Simulation summary

bare m-HfO2(-111) surface, ordered monolayer of the amine C8H19N (R-NH2 → RNH2*, R = octyl), grafting density 2.29 molecules/nm², 1 per simulation cell; rev-vdW-DF2 (remark: not checked against measurements); SAM formation energy per molecule vs the unfunctionalized surface and gas-phase precursor (negative if exothermic): -1.97 eV; grafting energy per unit area from the vapour onto the ungrafted surface (negative = favourable): -4.5 eV/nm²
unmodified tungsten (110), ordered monolayer of the phosphonic acid C10H6F17O3P (R-PO(OH)2 → RPO3* + H2, R = 1H,1H,2H,2H-perfluorodecyl), grafting density 2.83 molecules/nm², 1 per simulation cell; optB88-vdW on rev-vdW-DF2 geometries (remark: not checked against measurements); SAM formation energy per molecule vs the unfunctionalized surface and gas-phase precursor (negative if exothermic): -4.50 eV
unmodified copper (100), ordered monolayer of the thiol C12H26S (R-SH → RS* + ½ H2, R = dodecyl), grafting density 5.26 molecules/nm², 2 per simulation cell; r2SCAN+rVV10 on rev-vdW-DF2 geometries (remark: not checked against measurements; without the metal adatoms that real thiolates bind); SAM formation energy per molecule vs the unfunctionalized surface and gas-phase precursor (negative if exothermic): -2.64 eV
bare Cu2O(111), ordered monolayer of the carboxylic acid C5H10O2 (R-COOH → RCOO* + H*, R = butyl, H* on a surface anion), 3.23 molecules per nm², 1 per cell; rev-vdW-DF2 (remark: not checked against measurements; a non-stoichiometric surface may be more stable; includes a rearrangement of the surface); SAM formation energy per molecule vs the unfunctionalized surface and gas-phase precursor (negative if exothermic): -1.82 eV; grafting energy per unit area from the vapour onto the ungrafted surface (negative = favourable): -5.9 eV/nm²
clean TiN(100) surface, ordered monolayer of the phosphonic acid C12H11O3P (R-PO(OH)2 → RPO3H* + ½ H2, R = biphenyl-4-yl), grafting density 3.2 molecules/nm², 2 per simulation cell; BEEF-vdW on rev-vdW-DF2 geometries (remark: not checked against measurements); SAM formation energy per molecule vs the unfunctionalized surface and gas-phase precursor (negative if exothermic): -3.20 eV; substrate work function before coating: 3.15 eV
hydroxylated α-Al2O3(0001) slab with 15.3 bridging OH per nm² of surface, ordered monolayer of the aminosilane C14H16F17NSi (O-H* + R-SiMe2(NMe2) → O-SiMe2R* + HNMe2, R = 1H,1H,2H,2H-perfluorodecyl), grafting density 2.04 molecules/nm², 2 per simulation cell; rev-vdW-DF2 (remark: not checked against measurements); SAM formation energy per molecule vs the unfunctionalized surface and gas-phase precursor (negative if exothermic): -0.98 eV; grafting energy per unit area from the vapour onto the ungrafted surface (negative = favourable): -2.0 eV/nm²
clean TiO2 anatase (101), ordered monolayer of the thiol C8H18S (R-SH → RS* + H*, R = octyl, H* on a surface anion), grafting density 3.45 molecules/nm², 2 per simulation cell; rev-vdW-DF2 (remark: not checked against measurements; protons moved, so the layer isn't quite the equation's product); SAM formation energy per molecule vs the unfunctionalized surface and gas-phase precursor (negative if exothermic): -1.34 eV; grafting energy per unit area from the vapour onto the ungrafted surface (negative = favourable): -4.6 eV/nm²
clean GaN(10-10) surface, ordered monolayer of the thiol C8H18S (R-SH → RS* + H*, R = octyl, H* on a surface anion), grafting density 3.04 molecules/nm², 1 per simulation cell; optB88-vdW on rev-vdW-DF2 geometries (remark: not checked against measurements); SAM formation energy per molecule vs the unfunctionalized surface and gas-phase precursor (negative if exothermic): -3.68 eV
unmodified rhodium (111), ordered monolayer of the phosphonic acid C12H27O3P (R-PO(OH)2 → RPO3H* + ½ H2, R = dodecyl), grafting density 4.6 molecules/nm², 2 per simulation cell; rev-vdW-DF2 (remark: not checked against measurements); SAM formation energy per molecule vs the unfunctionalized surface and gas-phase precursor (negative if exothermic): -2.36 eV; grafting energy per unit area from the vapour onto the ungrafted surface (negative = favourable): -10.9 eV/nm²; substrate work function before coating: 5.46 eV
bare wurtzite ZnO(10-10), ordered monolayer of the thiol C4H10S (R-SH → RS* + H*, R = butyl, H* on a surface anion), grafting density 4.47 molecules/nm², 3 per simulation cell; rev-vdW-DF2 (remark: not checked against measurements); SAM formation energy per molecule vs the unfunctionalized surface and gas-phase precursor (negative if exothermic): -2.01 eV; grafting energy per unit area from the vapour onto the ungrafted surface (negative = favourable): -9.0 eV/nm²
(0001) face of α-quartz (SiO2) carrying 9.7 geminal silanol groups per square nanometre, ordered monolayer of the aminosilane C16H21NSi (O-H* + R-SiMe2(NMe2) → O-SiMe2R* + HNMe2, R = biphenyl-4-yl), grafting density 1.95 molecules/nm², 2 per simulation cell; optB88-vdW on rev-vdW-DF2 geometries (remark: not checked against measurements); SAM formation energy per molecule vs the unfunctionalized surface and gas-phase precursor (negative if exothermic): -1.56 eV
unmodified silver (111), ordered monolayer of the carboxylic acid C5H10O2 (R-COOH → RCOO* + ½ H2, R = butyl), grafting density 5.56 molecules/nm², 2 per simulation cell; optB88-vdW on rev-vdW-DF2 geometries (remark: not checked against measurements); SAM formation energy per molecule vs the unfunctionalized surface and gas-phase precursor (negative if exothermic): -0.81 eV
unmodified iridium (111), ordered monolayer of the carboxylic acid C19H38O2 (R-COOH → RCOO* + ½ H2, R = octadecyl), grafting density 3.93 molecules/nm², 1 per simulation cell; optB88-vdW on rev-vdW-DF2 geometries (remark: not checked against measurements; a thicker slab probably binds a little more strongly); SAM formation energy per molecule vs the unfunctionalized surface and gas-phase precursor (negative if exothermic): -2.92 eV
unmodified molybdenum (110), ordered monolayer of the phosphonic acid C11H23O3P (R-PO(OH)2 → RPO3H* + ½ H2, R = undec-10-enyl), grafting density 3.58 molecules/nm², 1 per simulation cell; rev-vdW-DF2 (remark: not checked against measurements); SAM formation energy per molecule vs the unfunctionalized surface and gas-phase precursor (negative if exothermic): -3.48 eV; grafting energy per unit area from the vapour onto the ungrafted surface (negative = favourable): -12.4 eV/nm²; substrate work function before coating: 4.86 eV
(0001)-oriented β-Si3N4 functionalized with OH (6.0 nm⁻²) and NH (6.0 nm⁻²), ordered monolayer of the aminosilane C16H21NSi (O-H* + R-SiMe2(NMe2) → O-SiMe2R* + HNMe2, R = biphenyl-4-yl), grafting density 2 molecules/nm², 1 per simulation cell; r2SCAN+rVV10 on rev-vdW-DF2 geometries (remark: not checked against measurements); SAM formation energy per molecule vs the unfunctionalized surface and gas-phase precursor (negative if exothermic): -1.40 eV
unmodified cobalt (0001), ordered monolayer of the thiol C11H24S (R-SH → RS* + ½ H2, R = undecyl), grafting density 5.44 molecules/nm², 2 per simulation cell; rev-vdW-DF2 (remark: not checked against measurements); SAM formation energy per molecule vs the unfunctionalized surface and gas-phase precursor (negative if exothermic): -2.59 eV; grafting energy per unit area from the vapour onto the ungrafted surface (negative = favourable): -14.1 eV/nm²; substrate work function before coating: 5.23 eV
bare m-ZrO2(-111) surface, ordered monolayer of the thiol C10H5F17S (R-SH → RS* + H*, R = 1H,1H,2H,2H-perfluorodecyl, H* on a surface anion), grafting density 3.38 molecules/nm², 3 per simulation cell; BEEF-vdW on rev-vdW-DF2 geometries (remark: not checked against measurements; protons moved, so the layer isn't quite the equation's product); SAM formation energy per molecule vs the unfunctionalized surface and gas-phase precursor (negative if exothermic): -1.65 eV
bare Ru(0001), ordered monolayer of the carboxylic acid C11H5F17O2 (R-COOH → RCOO* + ½ H2, R = 1H,1H,2H,2H-perfluorodecyl), 2.65 molecules per nm², 1 per cell; r2SCAN+rVV10 on rev-vdW-DF2 geometries (remark: not checked against measurements); SAM formation energy per molecule vs the unfunctionalized surface and gas-phase precursor (negative if exothermic): -2.31 eV; substrate work function before coating: 5.18 eV